Relaxed structures from a DFT study of these cases:
- interstitial O in Ru2Al3 (I4/mmm)
- interstitial O next to a vacancy of Al in Ru2Al3 (I4/mmm)
- off-center O on Al's site in Ru2Al3 (I4/mmm)
- off-center O on Ru's site in Ru2Al3 (I4/mmm)
- O at a vacancy of Ru near Ru on Al's site in Ru2Al3 (I4/mmm)

They can include metastable forms and reference structures, such as a clean host or a free molecule. Learned potentials proposed many of the starting structures, and made any amorphous part.

A periodic cell (Al146ORu98), relaxed in r2SCAN:
245
Lattice="0 0 -14.2891 -10.7692 -10.7692 7.1445 -10.7692 10.7692 7.1445" pbc="T T T"
Ru -1.548 -1.539 -12.791
Al -3.078 -3.075 -11.519
Al -3.078 0.002 -11.521
Al -3.085 3.084 -11.516
Al -4.614 -4.615 -9.915
Al -4.616 -1.54 -9.914
Al -1.543 -1.54 -9.938
Al -4.623 1.544 -9.916
Al -1.545 1.546 -9.927
Al -4.619 4.615 -9.915
Ru -6.15 -0.002 -8.652
Ru -3.081 0.004 -8.661
Ru -6.16 3.08 -8.656
Ru -3.081 3.079 -8.657
Ru -6.151 6.152 -8.655
Ru -6.15 -3.078 -8.65
Al -1.563 -1.513 -7.179
Al -1.547 1.544 -7.159
Al -7.718 4.633 -7.162
Al -10.769 -10.732 -7.114
Al -10.769 -7.682 -7.137
Al -7.682 -7.68 -7.137
Al -10.769 -4.613 -7.142
Al -7.69 -4.614 -7.142
Al -10.769 -1.54 -7.143
Al -7.689 -1.539 -7.142
Al -4.594 -1.543 -7.134
Al -7.688 1.533 -7.144
Al -4.603 1.526 -7.139
Al -10.769 4.596 -7.136
Al -4.618 4.615 -7.147
Al -10.769 7.633 -7.135
Al -7.704 7.677 -7.143
Ru -12.313 -9.219 -5.629
Ru -9.226 -9.219 -5.629
Ru -12.31 -6.149 -5.63
Ru -9.228 -6.149 -5.63
Ru -12.312 -3.076 -5.63
Ru -9.227 -3.076 -5.63
Ru -6.141 -3.077 -5.63
Ru -12.311 -0.002 -5.629
Ru -9.227 -0.002 -5.629
Ru -6.142 -0.007 -5.629
Ru -3.047 -0.024 -5.599
Ru -12.313 3.069 -5.633
Ru -9.226 3.069 -5.633
Ru -6.149 3.07 -5.639
Ru -3.081 3.079 -5.637
Ru -12.312 6.139 -5.613
Ru -9.226 6.139 -5.613
Ru -6.156 6.151 -5.636
Al -10.769 -7.685 -4.371
Al -7.684 -7.685 -4.372
Al -13.851 -4.613 -4.372
Al -10.769 -4.612 -4.372
Al -7.687 -4.613 -4.372
Al -13.853 -1.539 -4.371
Al -10.769 -1.538 -4.372
Al -7.686 -1.539 -4.371
Al -4.604 -1.547 -4.364
Al -13.855 1.533 -4.374
Al -10.769 1.537 -4.374
Al -7.684 1.533 -4.374
Al -4.605 1.53 -4.372
Al -13.858 4.599 -4.375
Al -10.769 4.598 -4.367
Al -7.68 4.599 -4.375
Al -4.621 4.616 -4.377
Al -10.769 7.699 -4.363
Al -10.769 10.762 -4.371
Al -9.225 -9.224 -2.783
Al -12.309 -6.153 -2.772
Al -9.229 -6.153 -2.772
Al -15.391 -3.077 -2.767
Al -12.31 -3.075 -2.77
Al -9.228 -3.075 -2.77
Al -6.148 -3.077 -2.767
Al -15.394 -0.001 -2.767
Al -12.31 0.001 -2.769
Al -9.228 0.001 -2.769
Al -6.145 -0.001 -2.767
Al -3.046 -0.022 -2.771
Al -15.396 3.065 -2.769
Al -12.312 3.067 -2.771
Al -9.227 3.067 -2.771
Al -6.143 3.065 -2.769
Al -12.312 6.146 -2.792
Al -9.226 6.146 -2.792
Al -6.155 6.154 -2.77
Ru -10.769 7.686 -1.568
Ru -10.769 -10.763 -1.544
Ru -10.769 -7.692 -1.514
Ru -13.848 -4.614 -1.513
Ru -10.769 -4.613 -1.514
Ru -7.691 -4.614 -1.513
Ru -4.618 -4.617 -1.511
Ru -16.944 -1.542 -1.508
Ru -13.854 -1.538 -1.511
Ru -10.769 -1.538 -1.512
Ru -7.684 -1.538 -1.511
Ru -4.595 -1.542 -1.508
Ru -16.937 1.531 -1.513
Ru -13.852 1.536 -1.509
Ru -10.769 1.537 -1.508
Ru -7.686 1.536 -1.509
Ru -4.601 1.531 -1.513
Ru -16.918 4.616 -1.508
Ru -13.852 4.607 -1.518
Ru -10.769 4.608 -1.522
Ru -7.686 4.607 -1.518
Ru -4.62 4.616 -1.508
Ru -13.847 7.689 -1.513
Ru -7.691 7.689 -1.513
Al -12.309 -6.15 -0.004
Al -9.229 -6.15 -0.004
Al -15.388 -3.077 0
Al -12.309 -3.076 0
Al -9.229 -3.076 0
Al -6.151 -3.077 0
Al -18.48 -0.008 -0.003
Al -15.389 0.001 0.001
Al -12.309 0 0.001
Al -9.229 0 0.001
Al -6.149 0.001 0.001
Al -3.058 -0.008 -0.003
Al -15.377 3.082 0.007
Al -12.309 3.085 0.005
Al -9.229 3.085 0.005
Al -6.161 3.082 0.007
Al -3.088 3.089 0.007
Al -12.34 6.112 -0.02
Al -9.199 6.112 -0.02
Al -15.365 6.155 0.01
Al -6.173 6.155 0.01
Ru -10.769 7.673 1.287
Ru -10.769 -10.747 1.454
Ru -10.769 -7.681 1.504
Ru -7.689 -7.69 1.508
Ru -13.849 -4.616 1.511
Ru -10.769 -4.613 1.511
Ru -7.69 -4.616 1.511
Ru -19.99 -1.539 1.498
Ru -16.921 -1.538 1.512
Ru -13.848 -1.539 1.512
Ru -10.769 -1.538 1.513
Ru -7.691 -1.539 1.512
Ru -4.618 -1.538 1.512
Ru -16.92 1.542 1.51
Ru -13.844 1.54 1.513
Ru -10.769 1.541 1.511
Ru -7.694 1.54 1.513
Ru -4.618 1.542 1.51
Ru -16.915 4.62 1.513
Ru -13.83 4.627 1.536
Ru -10.769 4.628 1.517
Ru -7.708 4.627 1.536
Ru -4.623 4.62 1.513
Ru -13.803 7.689 1.545
Ru -7.735 7.689 1.545
Al -12.316 -9.209 2.745
Al -9.222 -9.209 2.745
Al -12.181 9.148 2.746
Al -9.358 9.148 2.746
Al -12.311 -6.15 2.768
Al -9.228 -6.15 2.768
Al -18.46 -3.075 2.77
Al -15.387 -3.079 2.769
Al -12.31 -3.077 2.771
Al -9.229 -3.077 2.771
Al -6.152 -3.079 2.769
Al -18.46 0.002 2.768
Al -15.384 0.001 2.77
Al -12.308 0 2.771
Al -9.23 0 2.771
Al -6.154 0.001 2.77
Al -15.376 3.082 2.775
Al -12.304 3.076 2.776
Al -9.235 3.076 2.776
Al -6.162 3.082 2.775
Al -15.379 6.153 2.778
Al -12.217 6.213 2.821
Al -9.322 6.213 2.821
Al -6.159 6.153 2.778
O -10.769 9.126 4.103
Al -10.769 -10.587 4.375
Al -13.853 -7.682 4.373
Al -10.769 -7.674 4.371
Al -7.685 -7.682 4.373
Al -13.851 -4.615 4.376
Al -10.769 -4.615 4.375
Al -7.688 -4.615 4.376
Al -19.995 -1.54 4.351
Al -16.923 -1.54 4.375
Al -13.85 -1.54 4.377
Al -10.769 -1.541 4.375
Al -7.688 -1.54 4.377
Al -16.916 1.544 4.373
Al -13.848 1.535 4.375
Al -10.769 1.534 4.376
Al -7.69 1.535 4.375
Al -16.92 4.615 4.374
Al -13.823 4.632 4.37
Al -10.769 4.606 4.394
Al -7.715 4.632 4.37
Al -13.836 7.675 4.391
Al -7.703 7.675 4.391
Ru -12.312 -9.213 5.643
Ru -9.226 -9.213 5.643
Ru -12.31 -6.153 5.634
Ru -9.229 -6.153 5.634
Ru -15.389 -3.078 5.64
Ru -12.309 -3.078 5.633
Ru -9.229 -3.078 5.633
Ru -18.457 0.004 5.628
Ru -15.388 -0.002 5.637
Ru -12.308 -0.004 5.634
Ru -9.23 -0.004 5.634
Ru -18.457 3.079 5.632
Ru -15.379 3.08 5.633
Ru -12.308 3.065 5.634
Ru -9.23 3.065 5.634
Ru -12.282 6.157 5.635
Ru -9.256 6.157 5.635
Ru -12.265 9.189 5.673
Ru -9.273 9.189 5.673
Al -13.849 -4.614 7.147
Al -19.975 -1.513 7.11
Al -13.849 -1.539 7.147
Al -19.991 1.544 7.13
Al -16.935 1.526 7.15
Al -13.85 1.533 7.145
Al -10.769 1.534 7.146
Al -16.92 4.615 7.142
Al -13.82 4.633 7.127
Al -13.834 7.677 7.146
Al -16.945 -1.543 7.155
Ru -15.398 -3.077 8.659
Ru -18.491 -0.024 8.69
Ru -15.397 -0.007 8.66
Ru -15.389 3.07 8.65
Ru -15.382 6.151 8.653
Al -16.934 -1.547 9.925
Al -16.933 1.53 9.917
Al -16.918 4.616 9.912
Al -18.492 -0.022 11.518

A periodic cell (Al147ORu97), relaxed in r2SCAN:
245
Lattice="0 0 -14.2891 -10.7692 -10.7692 7.1445 -10.7692 10.7692 7.1445" pbc="T T T"
Ru -1.54 1.541 -12.775
Ru -1.542 -1.535 -12.741
Al -3.086 -3.077 -11.505
Al -3.092 0.015 -11.512
Al -3.08 3.08 -11.519
Al -4.621 -4.615 -9.918
Al -4.621 -1.539 -9.918
Al -1.552 -1.525 -9.924
Al -4.63 1.553 -9.92
Al -4.621 4.619 -9.917
Ru -6.157 -6.158 -8.659
Ru -6.152 -3.077 -8.651
Ru -6.157 0.005 -8.659
Ru -3.089 0.012 -8.669
Ru -6.161 3.084 -8.661
Ru -3.081 3.08 -8.659
Ru -6.165 6.158 -8.666
Al -4.622 -1.516 -7.152
Al -1.574 -1.503 -7.178
Al -1.561 1.545 -7.152
Al -10.769 -10.762 -7.128
Al -7.695 -7.695 -7.148
Al -7.695 -4.619 -7.145
Al -7.695 -1.534 -7.145
Al -7.695 1.541 -7.148
Al -4.611 1.534 -7.142
Al -10.769 4.608 -7.128
Al -7.683 4.606 -7.137
Al -4.618 4.618 -7.148
Al -10.769 7.692 -7.051
Ru -3.095 -3.077 -5.669
Ru -9.229 -9.228 -5.631
Ru -12.308 -6.155 -5.633
Ru -9.231 -6.155 -5.633
Ru -6.152 -6.152 -5.633
Ru -12.305 -3.077 -5.633
Ru -9.234 -3.077 -5.633
Ru -6.165 -3.077 -5.636
Ru -12.308 0.001 -5.633
Ru -9.231 0.001 -5.633
Ru -6.152 -0.002 -5.633
Ru -3.06 -0.016 -5.624
Ru -12.309 3.075 -5.631
Ru -9.229 3.075 -5.631
Ru -6.146 3.069 -5.635
Ru -3.075 3.075 -5.633
Ru -12.311 6.151 -5.596
Ru -9.228 6.151 -5.596
Ru -6.152 6.152 -5.631
Al -10.769 -10.76 -4.36
Al -10.769 -7.69 -4.376
Al -7.689 -7.689 -4.374
Al -13.845 -4.616 -4.373
Al -10.769 -4.616 -4.375
Al -7.693 -4.616 -4.373
Al -4.614 -4.609 -4.373
Al -13.845 -1.538 -4.373
Al -10.769 -1.538 -4.375
Al -7.693 -1.538 -4.373
Al -4.614 -1.545 -4.373
Al -13.849 1.535 -4.374
Al -10.769 1.536 -4.376
Al -7.689 1.535 -4.374
Al -4.603 1.526 -4.373
Al -13.861 4.6 -4.368
Al -10.769 4.606 -4.36
Al -7.677 4.6 -4.368
Al -4.612 4.613 -4.374
Al -10.769 7.692 -4.341
Al -12.307 -9.225 -2.773
Al -9.231 -9.225 -2.773
Al -12.307 -6.154 -2.77
Al -9.231 -6.154 -2.77
Al -6.148 -6.15 -2.773
Al -15.386 -3.077 -2.773
Al -12.307 -3.077 -2.77
Al -9.231 -3.077 -2.77
Al -6.153 -3.077 -2.773
Al -15.391 -0.004 -2.773
Al -12.307 0 -2.77
Al -9.231 0 -2.77
Al -6.148 -0.004 -2.773
Al -3.047 -0.03 -2.795
Al -15.4 3.062 -2.775
Al -12.307 3.071 -2.773
Al -9.231 3.071 -2.773
Al -6.139 3.062 -2.775
Al -3.073 3.071 -2.773
Al -12.322 6.14 -2.779
Al -9.217 6.14 -2.779
Ru -10.769 -7.694 -1.507
Ru -7.688 -7.689 -1.515
Ru -13.848 -4.614 -1.514
Ru -10.769 -4.615 -1.511
Ru -7.69 -4.614 -1.514
Ru -16.934 -1.542 -1.522
Ru -13.848 -1.54 -1.514
Ru -10.769 -1.539 -1.511
Ru -7.69 -1.54 -1.514
Ru -4.605 -1.542 -1.522
Ru -1.549 -1.528 -1.45
Ru -16.93 1.531 -1.517
Ru -13.851 1.535 -1.515
Ru -10.769 1.54 -1.507
Ru -7.688 1.535 -1.515
Ru -4.608 1.531 -1.517
Ru -1.535 1.528 -1.522
Ru -13.858 4.603 -1.525
Ru -10.769 4.621 -1.506
Ru -7.68 4.603 -1.525
Ru -4.612 4.611 -1.515
Ru -13.841 7.692 -1.506
Ru -10.769 7.692 -1.505
Ru -7.697 7.692 -1.506
Ru -10.769 10.764 -1.506
Al -12.312 -6.151 -0.001
Al -9.227 -6.151 -0.001
Al -6.151 -6.151 -0.004
Al -18.454 -3.077 0.016
Al -15.388 -3.077 -0.005
Al -12.309 -3.077 0
Al -9.229 -3.077 0
Al -6.151 -3.077 -0.005
Al -3.084 -3.077 0.016
Al -18.452 0.009 0.007
Al -15.387 -0.003 -0.004
Al -12.312 -0.003 -0.001
Al -9.227 -0.003 -0.001
Al -6.151 -0.003 -0.004
Al -3.086 0.009 0.007
Al -15.38 3.081 0.003
Al -12.331 3.071 -0.008
Al -9.208 3.071 -0.008
Al -6.158 3.081 0.003
Al -3.074 3.074 -0.004
Al -15.391 6.131 -0.008
Al -12.343 6.118 -0.033
Al -9.195 6.118 -0.033
Al -6.147 6.131 -0.008
Ru -10.769 -10.751 1.475
Ru -10.769 -7.681 1.509
Ru -7.694 -7.694 1.512
Ru -13.847 -4.615 1.511
Ru -10.769 -4.613 1.512
Ru -7.692 -4.615 1.511
Ru -4.618 -4.617 1.514
Ru -19.997 -1.535 1.549
Ru -16.921 -1.537 1.514
Ru -13.847 -1.539 1.511
Ru -10.769 -1.541 1.512
Ru -7.692 -1.539 1.511
Ru -4.618 -1.537 1.514
Ru -16.915 1.546 1.509
Ru -13.844 1.54 1.512
Ru -10.769 1.527 1.509
Ru -7.694 1.54 1.512
Ru -4.623 1.546 1.509
Ru -13.83 4.632 1.52
Ru -10.769 4.597 1.475
Ru -7.709 4.632 1.52
Ru -4.617 4.618 1.512
Al -12.203 6.259 2.678
Al -9.336 6.259 2.678
Al -12.203 9.126 2.678
Al -9.336 9.126 2.678
Al -12.301 -9.232 2.771
Al -9.237 -9.232 2.771
Al -12.308 -6.153 2.771
Al -9.231 -6.153 2.771
Al -6.157 -6.157 2.77
Al -18.452 -3.077 2.784
Al -15.382 -3.077 2.768
Al -12.308 -3.077 2.77
Al -9.23 -3.077 2.77
Al -6.156 -3.077 2.768
Al -18.447 0.015 2.777
Al -15.381 0.003 2.77
Al -12.308 -0.001 2.771
Al -9.231 -0.001 2.771
Al -6.157 0.003 2.77
Al -15.372 3.089 2.771
Al -12.301 3.078 2.771
Al -9.237 3.078 2.771
Al -6.166 3.089 2.771
O -10.769 7.692 2.845
Al -13.816 4.645 4.35
Al -7.722 4.645 4.35
Al -10.769 -7.693 4.372
Al -7.696 -7.698 4.372
Al -16.918 -4.615 4.371
Al -13.846 -4.615 4.375
Al -10.769 -4.615 4.374
Al -7.692 -4.615 4.375
Al -19.986 -1.525 4.365
Al -16.918 -1.539 4.371
Al -13.846 -1.539 4.375
Al -10.769 -1.539 4.374
Al -7.692 -1.539 4.375
Al -13.842 1.545 4.372
Al -10.769 1.539 4.372
Al -7.696 1.545 4.372
Al -16.908 1.553 4.37
Al -10.769 4.653 4.366
Al -13.808 7.692 4.366
Al -7.73 7.692 4.366
Al -10.769 10.732 4.366
Al -10.769 7.692 4.643
Ru -12.307 -6.156 5.631
Ru -9.232 -6.156 5.631
Ru -15.386 -3.077 5.638
Ru -12.307 -3.077 5.633
Ru -9.231 -3.077 5.633
Ru -18.449 0.012 5.62
Ru -15.381 0.005 5.63
Ru -12.307 0.002 5.631
Ru -9.232 0.002 5.631
Ru -15.377 3.084 5.628
Ru -12.304 3.088 5.623
Ru -9.235 3.088 5.623
Ru -15.374 6.158 5.623
Ru -12.318 6.143 5.694
Ru -9.22 6.143 5.694
Al -10.769 -7.696 7.14
Al -13.843 -4.619 7.144
Al -10.769 -4.617 7.144
Al -19.965 -1.503 7.112
Al -16.917 -1.516 7.137
Al -13.843 -1.534 7.144
Al -10.769 -1.537 7.144
Al -19.977 1.545 7.137
Al -16.927 1.534 7.147
Al -13.843 1.541 7.141
Al -10.769 1.542 7.14
Al -13.856 4.606 7.152
Ru -18.443 -3.077 8.62
Ru -15.373 -3.077 8.653
Ru -18.478 -0.016 8.665
Ru -15.386 -0.002 8.656
Ru -15.392 3.069 8.654
Al -16.924 -4.609 9.916
Al -16.924 -1.545 9.916
Al -16.936 1.526 9.916
Al -18.491 -0.03 11.494
Ru -19.989 -1.528 12.839
Ru -20.004 1.528 12.768

A periodic cell (Al146ORu98, net moment 1.9 μB), relaxed in r2SCAN:
245
Lattice="0 0 -14.2891 -10.7692 -10.7692 7.1445 -10.7692 10.7692 7.1445" pbc="T T T"
Ru -1.563 -1.525 -12.807
Ru -1.524 1.524 -12.76
Al -3.087 -3.081 -11.508
Al -3.089 -0.002 -11.507
Al -3.072 3.072 -11.504
Al -4.613 -4.614 -9.913
Al -4.618 -1.542 -9.913
Al -4.615 1.537 -9.912
Al -1.507 1.507 -9.948
Al -4.604 4.604 -9.913
Ru -6.148 -6.149 -8.655
Ru -6.154 -3.077 -8.656
Ru -6.153 -0.001 -8.656
Ru -3.066 -0.003 -8.669
Ru -6.152 3.075 -8.657
Ru -3.07 3.07 -8.661
Ru -6.143 6.143 -8.662
Ru -0.01 0.01 -8.597
Al -7.673 4.608 -7.151
Al -7.669 7.669 -7.171
Al -7.682 -7.682 -7.149
Al -7.696 -4.613 -7.145
Al -7.693 -1.539 -7.145
Al -4.612 -1.538 -7.149
Al -1.546 -1.538 -7.129
Al -7.688 1.537 -7.145
Al -4.614 1.536 -7.148
Al -1.546 1.546 -7.14
Al -4.619 4.619 -7.139
Ru -10.727 10.727 -7.125
Ru -9.244 -9.207 -5.662
Ru -9.232 6.133 -5.666
Ru -12.31 -6.158 -5.628
Ru -6.154 -6.155 -5.638
Ru -9.226 -6.147 -5.628
Ru -12.309 -3.08 -5.633
Ru -9.231 -3.076 -5.632
Ru -6.155 -3.078 -5.636
Ru -3.083 -3.082 -5.633
Ru -12.308 0 -5.635
Ru -9.231 -0.003 -5.634
Ru -6.153 0 -5.634
Ru -3.078 0.001 -5.628
Ru 0 0 -5.589
Ru -12.306 3.081 -5.632
Ru -9.231 3.065 -5.636
Ru -6.156 3.079 -5.632
Ru -3.082 3.082 -5.634
Ru -12.29 6.179 -5.623
Ru -6.171 6.171 -5.623
Al -10.666 7.788 -4.46
Al -7.803 7.803 -4.472
Al -10.642 10.642 -4.482
Al -10.767 -7.68 -4.362
Al -7.688 -7.682 -4.363
Al -13.845 -4.617 -4.372
Al -10.769 -4.614 -4.373
Al -7.691 -4.614 -4.374
Al -4.623 -4.623 -4.379
Al -13.844 -1.538 -4.375
Al -10.77 -1.538 -4.375
Al -7.692 -1.538 -4.374
Al -4.621 -1.541 -4.378
Al -1.556 -1.546 -4.36
Al -13.843 1.54 -4.373
Al -10.77 1.537 -4.374
Al -7.692 1.537 -4.373
Al -4.62 1.544 -4.376
Al -1.552 1.552 -4.372
Al -13.833 4.63 -4.374
Al -10.764 4.615 -4.373
Al -7.699 4.615 -4.373
Al -4.626 4.626 -4.372
O -9.224 9.224 -4.286
Al -12.307 -6.154 -2.768
Al -9.227 -6.151 -2.769
Al -6.155 -6.157 -2.769
Al -15.383 -3.074 -2.771
Al -12.308 -3.076 -2.77
Al -9.231 -3.076 -2.771
Al -6.154 -3.078 -2.771
Al -3.095 -3.092 -2.783
Al -15.384 0 -2.771
Al -12.308 -0.001 -2.769
Al -9.231 0 -2.77
Al -6.153 0 -2.771
Al -3.088 0.004 -2.779
Al -0.005 0.005 -2.792
Al -15.375 3.088 -2.773
Al -12.304 3.081 -2.773
Al -9.23 3.076 -2.773
Al -6.156 3.083 -2.773
Al -3.083 3.083 -2.772
Al -12.278 6.183 -2.794
Al -9.229 6.189 -2.779
Al -6.183 6.183 -2.798
Al -12.276 9.229 -2.781
Al -9.227 9.227 -2.494
Ru -10.766 -7.703 -1.525
Ru -13.844 -4.617 -1.512
Ru -10.768 -4.616 -1.512
Ru -7.692 -4.615 -1.511
Ru -4.62 -4.621 -1.51
Ru -16.937 -1.54 -1.507
Ru -13.85 -1.538 -1.507
Ru -10.769 -1.538 -1.509
Ru -7.69 -1.538 -1.514
Ru -4.613 -1.541 -1.516
Ru -1.546 -1.546 -1.527
Ru -16.922 1.547 -1.519
Ru -13.846 1.541 -1.515
Ru -10.768 1.54 -1.512
Ru -7.688 1.54 -1.514
Ru -4.611 1.543 -1.515
Ru -1.515 1.515 -1.493
Ru -13.839 4.621 -1.519
Ru -10.765 4.624 -1.523
Ru -7.695 4.625 -1.523
Ru -4.619 4.619 -1.517
Ru -13.838 7.693 -1.52
Ru -10.781 7.681 -1.453
Ru -7.678 7.678 -1.451
Al -9.231 -9.223 0.016
Al -12.305 -6.156 -0.003
Al -9.231 -6.157 -0.005
Al -15.378 -3.096 -0.006
Al -12.306 -3.081 0
Al -9.23 -3.076 0
Al -6.156 -3.073 -0.001
Al -3.087 -3.087 -0.005
Al -18.476 0.01 -0.019
Al -15.381 0.022 -0.007
Al -12.307 0.004 -0.001
Al -9.228 0.001 0
Al -6.154 0 0.001
Al -3.093 0.013 -0.004
Al -15.388 3.069 0.002
Al -12.307 3.08 -0.004
Al -9.229 3.08 -0.006
Al -6.157 3.078 -0.004
Al -3.068 3.068 0.007
Al -12.317 6.141 0.005
Al -9.232 6.144 0.012
Al -6.14 6.14 0.003
Al -15.38 6.155 -0.005
Al -9.23 9.23 0.095
Ru -10.771 -7.691 1.517
Ru -7.687 -7.687 1.512
Ru -13.848 -4.614 1.512
Ru -10.769 -4.616 1.511
Ru -7.692 -4.614 1.509
Ru -4.614 -4.615 1.507
Ru -16.902 -1.537 1.478
Ru -13.834 -1.538 1.509
Ru -10.767 -1.538 1.51
Ru -7.693 -1.539 1.513
Ru -4.622 -1.543 1.516
Ru -16.948 1.521 1.521
Ru -13.85 1.537 1.512
Ru -10.769 1.539 1.51
Ru -7.689 1.54 1.511
Ru -4.611 1.541 1.516
Ru -13.853 4.607 1.509
Ru -10.77 4.611 1.511
Ru -7.691 4.611 1.512
Ru -4.608 4.608 1.509
Ru -10.773 7.687 1.545
Ru -7.681 7.681 1.537
Al -18.557 -0.103 2.684
Al -9.223 -9.214 2.784
Al -12.313 -6.149 2.768
Al -9.229 -6.148 2.766
Al -6.147 -6.146 2.765
Al -15.384 -3.07 2.771
Al -12.306 -3.077 2.771
Al -9.231 -3.077 2.77
Al -6.155 -3.078 2.771
Al -15.384 -0.005 2.772
Al -12.306 0.001 2.771
Al -9.231 0.001 2.769
Al -6.155 0 2.772
Al -15.399 3.064 2.771
Al -12.309 3.074 2.771
Al -9.231 3.074 2.769
Al -6.153 3.076 2.772
Al -12.322 6.137 2.771
Al -9.229 6.143 2.776
Al -6.135 6.135 2.771
Al -9.216 9.216 2.799
Al -10.773 -7.682 4.366
Al -7.678 -7.674 4.362
Al -13.852 -4.613 4.371
Al -10.77 -4.616 4.374
Al -7.691 -4.615 4.373
Al -16.958 -1.541 4.365
Al -13.845 -1.539 4.371
Al -10.769 -1.538 4.375
Al -7.693 -1.538 4.374
Al -19.998 1.507 4.364
Al -16.952 1.509 4.351
Al -13.85 1.535 4.371
Al -10.768 1.539 4.375
Al -7.693 1.538 4.375
Al -13.857 4.605 4.372
Al -10.769 4.615 4.374
Al -7.695 4.614 4.374
Al -10.783 7.672 4.354
Al -7.663 7.663 4.352
Ru -9.224 -9.223 5.617
Ru -12.312 -6.158 5.629
Ru -9.228 -6.156 5.628
Ru -15.394 -3.074 5.622
Ru -12.31 -3.081 5.631
Ru -9.231 -3.079 5.631
Ru -15.393 -0.004 5.622
Ru -12.309 -0.001 5.633
Ru -9.232 0 5.636
Ru -18.462 3.068 5.625
Ru -15.39 3.07 5.626
Ru -12.311 3.077 5.63
Ru -9.231 3.081 5.637
Ru -12.317 6.153 5.625
Ru -9.229 6.168 5.637
Ru -9.23 9.23 5.619
Ru -18.45 0.012 5.691
Al -10.782 -7.677 7.14
Al -13.847 -4.613 7.141
Al -10.769 -4.615 7.145
Al -13.849 -1.54 7.139
Al -10.77 -1.542 7.144
Al -16.91 1.548 7.15
Al -13.849 1.538 7.14
Al -10.774 1.538 7.144
Al -16.925 4.611 7.14
Al -13.839 4.619 7.147
Al -10.791 4.612 7.137
Al -10.78 7.707 7.126
Al -16.914 -1.537 7.156
Ru -15.38 -3.078 8.656
Ru -18.456 0.004 8.69
Ru -15.381 0.001 8.656
Ru -15.376 3.084 8.654
Al -16.912 -1.54 9.92
Al -16.906 1.553 9.915
Al -18.441 0.014 11.499
